Calculated properties

| compound | space group | case | theory | remark | result |
|---|---|---|---|---|---|
| Al2 Si1 Ti1 | I4/mmm, No. 139 | - | SevenNet-l3i5 (machine-learned potential) | - | enthalpy of formation -0.45 eV per atom |
| Hf2NbC3 | P-3m1 | - | BLYP | - | volume per atom 12.6 Å^3/atom |
| S1 Sn1 Te1 | I212121, No. 24 | -3% [100] uniaxial strain | PBEsol | - | lowest q = 0 optical phonon frequency ν_opt (minus sign if imaginary) -32.10 cm-1 |
| Br3 Hg1 I1 Ti2 | Cm, No. 8 | - | revTPSS | doubtful: it includes the strain energy of another functional's geometry | alloy formation enthalpy from the C2/m parent compounds Ti2HgBr4 and Ti2HgI4 7.311 meV atom⁻¹ |
| CsNaOsO4 | I-4 | -1.5% biaxial strain in the (100) plane | DSH | - | computed energy band gap 5.06 eV |
| Al3GaC2O2 | Fmm2 | -0.8% uniaxial strain along [010] | r2SCAN+SOC | - | computed lowest direct band-gap energy E_dir 1.732 eV |
| C4O6 | P21/c | - | HSE06+D3(BJ) | without LO-TO splitting | maximum zone-center phonon frequency (no LO-TO splitting) 1965 cm-1 |
| Li1 P1 Rh1 Y1 | F-43m, No. 216 | - | r2SCAN | - | volume per atom 15.5 Å^3/atom |